Calculated properties

GGA-PBE predicts that the (100) surface of orthorhombic ordered Hf0.5Zr0.5Si (Pmn21, #31) (5.6 Å thick film) (remark: doubtful: it includes the strain energy of another functional's geometry) has a surface formation energy of 1.80 J/m^2. GGA-PBE predicts that the (010) surface of Bi3SbSe2Te4 (Cm) (8.6 Å film) (remark: doubtful: it includes the strain energy of another functional's geometry) has a surface formation energy of 0.43 J/m^2. PBEsol+D3(BJ) predicts that the (010) surface of monoclinic Ag2CuSn (P21/m, #11) (7.0 Å thick film) (remark: doubtful: it includes the strain energy of another functional's geometry) has a surface formation energy of 1.51 J/m^2. GGA-PBEsol gives the (010) surface of orthorhombic Fe3Ni (Cmmm, #65) (7.8 Å thick film) a surface formation energy of 2.60 J/m^2. SCAN predicts that the (11-20) surface of rhombohedral Ga3Al2P2As3 (R3m, #160) (8.0 Å thick film) (remark: doubtful: it includes the strain energy of another functional's geometry) has a surface formation energy of 0.82 J/m^2. MACE-MPA-0 (machine-learned potential) predicts that the (010) surface of orthorhombic TiO2 (titanium dioxide) (Pnma, #62) (9.4 Å thick film) has a surface formation energy of 0.53 J/m^2. As measured, TiO2 (rutile, P42/mnm) has a mean surface energy of 2.2 J/m² (anhydrous surface). GGA-PBE gives the (11-20) surface of ZrNbC2 (R-3m) (6.5 Å film) a surface formation energy of 3.08 J/m^2. r2SCAN+rVV10 predicts that the (100) surface of tetragonal KLaTi2O6 (I-42m, #121) (8.2 Å thick film) has a surface formation energy of 1.33 J/m^2. r²SCAN gives the (11-20) surface of wurtzite magnesium oxide (6.6 Å thick film) a surface formation energy of 1.55 J/m^2. When MgO (Fm-3m) is measured, the mean surface energy is 1.2 J/m² (approximate). PET-OMat-S (machine-learned potential) gives the (100) surface of orthorhombic Ti8CN3 (Cmmm, #65) (3.5 Å thick film) a surface formation energy of 2.25 J/m^2. GGA-PBEsol gives the (010) surface of monoclinic Te2GeO6 (P21/c, #14) (6.9 Å thick film) a surface formation energy of 0.50 J/m^2. EAM (force field) gives the (11-20) surface of trigonal Ag2CuAl (P3m1, #156) (4.2 Å thick film) a surface formation energy of 1.27 J/m^2. PET-OMat-S (machine-learned potential) gives the (001) surface of orthorhombic NiGe (Pnma) (8.6 Å film) a surface formation energy of 1.24 J/m^2. GGA-PBE gives the (001) surface of orthorhombic CoP (cobalt monophosphide) (Pnma, #62) (5.5 Å thick film) (remark: doubtful: it includes the strain energy of another functional's geometry) a surface formation energy of 1.88 J/m^2. PET-OMat-S+D3(BJ) (machine-learned potential) predicts that the (11-20) surface of trigonal ordered Mg0.5Cd0.5Se (P3m1, #156) (4.3 Å thick film) has a surface formation energy of 0.46 J/m^2. WC gives the (110) surface of tetragonal YScN2 (P4/mmm, #123) (9.5 Å thick film) (remark: doubtful: it includes the strain energy of another functional's geometry) a surface formation energy of 1.14 J/m^2. PET-MAD-S 1.6 (machine-learned potential) predicts that the (001) surface of tetragonal Zr2N (P42/mnm, #136) (6.6 Å thick film) has a surface formation energy of 2.34 J/m^2. PET-OMAD-S+D3(BJ) (machine-learned potential) gives the (11-20) surface of rhombohedral CuGaSTe (R3m, #160) (4.0 Å thick film) a surface formation energy of 0.53 J/m^2. GGA-PBE predicts that the (11-20) surface of ScAl2P3 (P-6m2) (5.4 Å film) has a surface formation energy of 1.04 J/m^2. PET-OMat-S (machine-learned potential) gives the (100) surface of orthorhombic ordered Zr0.5Ti0.5Si (Pmn21, #31) (7.5 Å thick film) a surface formation energy of 1.81 J/m^2. GGA-PBEsol predicts that the (0001) surface of rhombohedral Mo2As2O (R-3m, #166) (18.9 Å thick film) has a surface formation energy of 0.75 J/m^2. GGA-PBEsol predicts that the (11-20) surface of trigonal Na2PdC2 (P-3m1, #164) (4.5 Å thick film) has a surface formation energy of 0.42 J/m^2. PBE+D3 predicts that the (0001) surface of beta-silicon nitride (7.3 Å thick film) (remark: doubtful: it includes the strain energy of another functional's geometry) has a surface formation energy of 2.93 J/m^2. When Si3N4 (phase not stated) is measured, the mean surface energy is 1.8 J/m² (clean powder). optB88-vdW predicts that the (110) surface of monoclinic K3GaP2 (C2/c, #15) (7.3 Å thick film) (remark: doubtful: it includes the strain energy of another functional's geometry) has a surface formation energy of 0.30 J/m^2. r²SCAN gives the (11-20) surface of rhombohedral InGaNAs (R3m, #160) (7.4 Å thick film) (remark: doubtful: it includes the strain energy of another functional's geometry) a surface formation energy of -0.04 J/m^2. PET-OMat-S (machine-learned potential) predicts that the (010) surface of monoclinic ordered InAs0.5Sb0.5 (Cm, #8) (8.5 Å thick film) has a surface formation energy of 0.25 J/m^2. GGA-PBE predicts that the (001) surface of fcc cobalt (5.3 Å thick film) has a surface formation energy of 2.56 J/m^2. As measured, Co (Fm-3m) has a mean surface energy of 1.95 J/m² (solid at melting point). SevenNet-l3i5 (machine-learned potential) gives the (001) surface of monoclinic ordered Hf0.5Zr0.5O2 (P21, #4) (10.5 Å thick film) a surface formation energy of 2.17 J/m^2. GGA-PBEsol predicts that the (110) surface of B2 CoFe (Pm-3m, #221) (9.9 Å thick film) has a surface formation energy of 2.64 J/m^2. GGA-PBEsol predicts that the (11-20) surface of rhombohedral RbGdSe2 (R-3m, #166) (8.4 Å thick film) has a surface formation energy of 0.56 J/m^2. r²SCAN predicts that the (010) surface of orthorhombic HfPtSi (Pnma, #62) (3.9 Å thick film) (remark: doubtful: it includes the strain energy of another functional's geometry) has a surface formation energy of 2.14 J/m^2. GGA-PBEsol gives the (11-20) surface of rhombohedral ordered Cs0.5Na0.5Cl (R-3m, #166) (11.1 Å thick film) (remark: doubtful: it includes the strain energy of another functional's geometry) a surface formation energy of 0.19 J/m^2.